compound & symmetry & system & theory & remark & result \\
\hline
ordered Sn$_{0.1}$Si$_{0.4}$Ge$_{0.5}$ & Imm2 & - & vdW-DF3-opt1 & doubtful: it includes the strain energy of another functional's geometry & energy of formation 0.04 eV per atom \\
ordered In$_{0.8}$Al$_{0.2}$Sb & I$\bar{4}$m2 & +0.75% [110]/[001] shear strain & PET-OMat-S+D3(BJ) (machine-learned potential) & - & lowest optical phonon at the zone centre (negative if imaginary) 28.09 cm⁻¹ \\
RbZnP & P4/nmm & - & PET-OMat-S (machine-learned potential) & - & lowest optical phonon at the zone centre (negative if imaginary) 73.24 cm⁻¹; mean lattice thermal conductivity at 300 K 2.298 W/(m K); lattice thermal conductivity across the c axis at 300 K 2.979 W/(m K); lattice thermal conductivity along the c axis at 300 K 0.935 W/(m K); mean lattice thermal conductivity at 300 K with a single isotope of each element 2.316 W/(m K) \\
RbLiMgCl$_4$ & I4mm & - & DFT (r2SCAN) & - & mean electron mass 0.48 electron masses \\
CaAl$_2$C$_2$ & P$\bar{3}$m1 & - & DFT (r2SCAN) & - & energy of formation -0.41 eV per atom \\
LiYAuAl & F$\bar{4}$3m & - & DFT (r2SCAN) & - & calculated smallest direct gap 1.231 eV \\
AgLaY & Cmcm & - & PET-MAD-S 1.6 (machine-learned potential) & - & volume 28.6 Å³ per atom \\
PbAg$_2$Se$_2$ & P$\bar{3}$m1 & - & revTPSS & - & calculated band gap 0.28 eV \\
delta-Pd2Al3 & P-3m1 & - & HISS & - & volume 15.8 Å³ per atom \\
Ga$_5$AlAs$_4$Sb$_2$ & Pmm2 & cell parameters taken from Ga$_5$AlP$_4$Sb$_2$ & DFT (PBEsol) & - & calculated band gap 0.34 eV \\
half-Heusler MgPtSb & - & - & DFT (PBEsol) & - & density of states within about 0.4 eV of the Fermi level 0.424 states/eV per atom \\
HgAl$_2$Se$_2$Te$_2$ & C2 & - & DFT (r2SCAN) & - & hole mass (harmonic mean over directions) 0.366 m_e \\
Hg$_3$Mg$_2$Zn$_2$Se$_7$ & P1 & - & DFT (r2SCAN) & - & mean electron mass 0.10 electron masses \\
ordered HgS$_{0.2}$Se$_{0.8}$ & I4/mmm & - & hybrid DFT (HSE06) & - & energy of formation -0.08 eV per atom \\
CaYSi$_2$ & Amm2 & - & TPSS & - & energy of formation -0.71 eV per atom \\
Cu$_2$ZnIn$_2$Se$_4$S & Cm & - & SevenNet-0 (machine-learned potential) & - & transverse speed of sound in a polycrystal 1.790 km/s; elastic Debye temperature 206.8 K \\
TaW$_2$Mo & Immm & - & hybrid DFT (HSE06) & without LO-TO splitting & top optical phonon 260 cm⁻¹ \\
YSi$_2$ & I4/mmm & - & PET-OMAD-S (machine-learned potential) & - & energy of formation -0.33 eV per atom \\
Al2GaAsP2 & I-4m2 & - & GFN1-xTB (tight binding) & - & volume 21.8 Å³ per atom \\
ordered In$_{0.75}$Al$_{0.25}$Sb & P$\bar{4}$m2 & - & DFT (r2SCAN) & - & lattice constant a 4.567 Å; lattice constant c 12.91 Å; density 5.296 g/cm³; mean distance to the nearest neighbour 2.780 Å \\
HgBiOSe & C2 & - & MACE-MPA-0 (machine-learned potential) & doubtful & volume 25.2 Å³ per atom \\
Ga3AlN4 & I-42m & - & DFT (r2SCAN) & - & lattice constant a 4.472 Å; lattice constant c 8.936 Å; density 5.430 g/cm³; mean distance to the nearest neighbour 1.912 Å; shortest distance from Al to its first shell of neighbours 1.887 Å; longest distance from Al to its first shell of neighbours 1.887 Å \\
RhCo$_4$ & I4/m & - & DFT (r2SCAN) & - & density of states within about 0.4 eV of the Fermi level 0.828 states/eV per atom; spin polarisation near the Fermi level -64.54 %; largest spin moment on one atom 2.017 μB \\
Mn3Co4Pb & I4/mmm & - & PET-OMat-S (machine-learned potential) & - & lowest optical phonon at the zone centre (negative if imaginary) 119.6 cm⁻¹ \\